Cs2AgF4 (Cmce) by B3LYP -> spin moment at the Ag site 0.59 μB